Calculated properties

r2SCAN gives BaSrTiSnO6 in #47 (remark: doubtful: the cell and its end members may not have kept one structure) a mixing energy relative to Ba2TiSnO6 and Sr2TiSnO6 in the P4/mmm structure of 2.717 meV atom⁻¹.